Compound & Case & Method & Remark & Result \\
\hline
non-crystalline SiBCN with 8 atom % H (represented by Si$_{28}$B$_{24}$N$_{54}$C$_8$H$_{10}$) & reaction Si-N + H2 → Si-H + H-N of one molecule with one Si-N bond, at one 1.82 Å bond picked for a low transition state, with the attacked Si bonded to 4 N, and the leaving N to 1 B and 2 Si at angles of 78° and 136° to the bond & PBE0-D3(BJ) on r2SCAN+rVV10 geometries & the glass is a bond-switching model; this glass's gap and easiest reactions may be those of defects & computed gamma-point energy gap of the simulation cell before exposure to the molecule 4.09 eV \\
hydrogenated amorphous silicon carbide (SiC:H) with 42% H (modelled as Si40C44H60) & reaction Si-Si + HCl → Si-Cl + H-Si of one molecule with one Si-Si bond, at one 2.49 Å bond picked for a low product, with the attacked Si bonded to 1 H, 2 C and 1 Si, and the leaving Si to 3 C and 1 Si at angles of 98°, 107° and 135° to the bond & r2SCAN+rVV10 & the glass is a bond-switching model; the highest of 3 saddles & computed E$_{LUMO}$ − E$_{HOMO}$ at Γ for the TS cell 1.49 eV \\
amorphous SiOCN with 11% H (modelled as Si40O40N18C10H14) & reaction Si-O + H2O → Si-OH + H-O of one molecule with one Si-O bond, at one 1.66 Å bond picked as typical, with the attacked Si bonded to 2 O, 1 N and 1 C, and the leaving O to 2 Si at an angle of 120° to the bond & r2SCAN+rVV10 & the glass is a bond-switching model & computed gamma-point energy gap of the simulation cell before exposure to the molecule 4.34 eV; computed Γ-point band gap of the supercell in the pre-reaction complex 4.39 eV \\
non-crystalline Ta$_2$O$_5$ & reaction Ta-O + H2O → Ta-OH + H-O of one molecule with one Ta-O bond, at one 2.06 Å bond picked for a low transition state, with the attacked Ta bonded to 5 O, and the leaving O to 2 Ta at an angle of 139° to the bond & PBE0-D3(BJ) on r2SCAN+rVV10 geometries & a learned potential made the glass; the attacked bond doesn't fully break & computed E$_{LUMO}$ − E$_{HOMO}$ at Γ for the TS cell 5.52 eV; computed Γ-point band gap of the product supercell 5.47 eV \\